Calculations on an O atom (bonded to 3 Ga; 2.95 Å from the defect) at an O vacancy (charge +2; the missing O was bonded to 2 Ga and 1 Zn; nearest metals Ga at 1.9 Å, Zn at 2.0 Å, Ga at 2.7 Å, Ga at 3.3 Å and Zn at 3.4 Å) in amorphous ternary oxide containing gallium and zinc in a mole ratio of 1 to 1 with LAK on r²SCAN geometries (remark: such values missed their lab check; a learned potential made the glass) yield a ¹⁷O C_Q of 5.50 MHz.

Calculations on an O atom (bonded to 3 Ga; 3.02 Å from the defect) at interstitial H (charge +1; as a hydroxyl; nearest metals Ga at 2.5 Å, Ga at 2.5 Å, Ga at 2.8 Å, Ga at 2.9 Å and Ga at 3.2 Å) in Ga2O3 (amorphous) with LAK on r²SCAN geometries (remark: such values missed their lab check; a learned potential made the glass; includes a lasting rearrangement of the glass) yield a ¹⁷O C_Q of 5.59 MHz.

With DFT (r2SCAN), we obtain for an O atom (bonded to 2 In and 2 Ga; 3.85 Å from the defect) at interstitial H (charge +1; as a hydroxyl; nearest metals Ga at 2.4 Å, Ga at 2.5 Å, In at 2.7 Å, Ga at 2.9 Å and Ga at 3.0 Å) in non-crystalline In–Ga–Zn oxide with [In]:[Ga]:[Zn] = 2:3:1 (remark: such values missed their lab check; a learned potential made the glass) a ¹⁷O C_Q of 1.85 MHz and an EFG tensor asymmetry of 0.43.

With LAK on r²SCAN geometries, we obtain for an O atom (bonded to 4 In; 2.66 Å from the defect) at an O vacancy holding one H (charge -1; as H on metal; the missing O was bonded to 1 In, 1 Ga and 1 Zn; nearest metals Zn at 1.7 Å, Ga at 1.7 Å, In at 2.3 Å, In at 2.8 Å and Zn at 3.2 Å) in amorphous In-Ga-Zn oxide (In:Ga:Zn = 2:1:3) (remark: such values missed their lab check; a learned potential made the glass; it may ionize in a larger cell; metals trap two of the electrons, and in HSE06 such forms are almost never as stable as charge +1) a ¹⁷O C_Q of -2.38 MHz.

Calculations on an O atom (bonded to 3 Ga; 3.26 Å from the defect) at interstitial H (charge -1; as a hydroxyl; nearest metals Ga at 2.3 Å, Ga at 2.3 Å, Zn at 3.0 Å, Ga at 3.0 Å and Ga at 3.1 Å) in amorphous ternary oxide containing gallium and zinc in a mole ratio of 5 to 1 with DFT (r2SCAN) (remark: such values missed their lab check; a learned potential made the glass; the structure isn't a minimum in HSE06; metals trap two of the electrons) yield a ¹⁷O C_Q of 5.75 MHz and an EFG tensor asymmetry of 0.22.

Calculations on an O atom (bonded to 2 In and 1 Ga at 1.82 to 2.23 Å) in amorphous ternary oxide containing indium and gallium in a mole ratio of 1 to 1 (defect-free, quenched sample 7) with r²SCAN with semicore states (remark: such values missed their lab check; a learned potential made the glass; the sign means little, as η is near 1) yield a ¹⁷O C_Q of -5.22 MHz.

With LAK on r²SCAN geometries, we obtain for an O atom (bonded to 2 In and 2 Ga at 1.94 to 2.29 Å) in non-crystalline In–Ga–Zn oxide with [In]:[Ga]:[Zn] = 3:2:1 (defect-free, quenched sample 5) (remark: such values missed their lab check; a learned potential made the glass) a ¹⁷O C_Q of -2.14 MHz.

Calculations on an O atom (bonded to 3 In; 2.65 Å from the defect) at an O vacancy with one H 2.7 Å away (charge -1; as H on metal; the missing O was bonded to 4 In; the metals nearest to the vacant site are In at 1.9 Å, In at 2.3 Å, In at 2.6 Å, In at 2.7 Å and In at 2.8 Å) in non-crystalline In–Ga–Zn oxide with [In]:[Ga]:[Zn] = 3:1:1 with HSE06 on r²SCAN geometries (remark: such values missed their lab check; a learned potential made the glass; it may ionize in a larger cell; metals trap two of the electrons, and in HSE06 such forms are almost never as stable as charge +1) yield a ¹⁷O C_Q of -5.90 MHz.

With HSE06 on r²SCAN geometries, we obtain for an O atom (bonded to 1 In and 3 Zn; 3.24 Å from the defect) at an O vacancy with one H 2.8 Å away (charge -1; as H on metal; the missing O was bonded to 3 In; the metals nearest to the vacant site are In at 1.4 Å, Zn at 2.0 Å, Zn at 2.4 Å, In at 2.5 Å and Zn at 3.2 Å) in amorphous ternary oxide containing indium and zinc in a mole ratio of 2 to 1 (remark: such values missed their lab check; a learned potential made the glass; the structure isn't a minimum in HSE06; it may ionize in a larger cell; metals trap two of the electrons, and in HSE06 such forms are almost never as stable as charge +1) a ¹⁷O C_Q of -3.49 MHz.

With HSE06 on r²SCAN geometries, we obtain for an O atom (bonded to 2 In and 1 Ga; 2.88 Å from the defect) at an O vacancy with one H 3.5 Å away (charge -1; as H on metal; the missing O was bonded to 3 In and 1 Ga; the metals nearest to the vacant site are In at 1.6 Å, In at 1.8 Å, In at 2.2 Å, Zn at 3.5 Å and Ga at 3.6 Å) in InGaZnO4 (amorphous) (remark: such values missed their lab check; a learned potential made the glass; metals trap two of the electrons, and in HSE06 such forms are almost never as stable as charge +1) a ¹⁷O C_Q of 4.34 MHz.

With DFT (r2SCAN), we obtain for an O atom (bonded to 3 In and 1 Ga; 3.51 Å from the defect) at an O vacancy holding one H (charge +1; as H on metal; the missing O was bonded to 1 In, 1 Ga and 1 Zn; nearest metals Ga at 1.7 Å, In at 2.3 Å, Zn at 2.4 Å, In at 3.3 Å and Zn at 3.3 Å) in amorphous In-Ga-Zn oxide (In:Ga:Zn = 2:1:2) (remark: such values missed their lab check; a learned potential made the glass) a ¹⁷O C_Q of 2.66 MHz and an EFG tensor asymmetry of 0.67.

With LAK on r²SCAN geometries, we obtain for an O atom (bonded to 2 In and 1 Zn at 1.91 to 2.05 Å) in amorphous In-Ga-Zn oxide (In:Ga:Zn = 1:1:2) (defect-free, quenched sample 8) (remark: such values missed their lab check; a learned potential made the glass) a ¹⁷O C_Q of 5.09 MHz.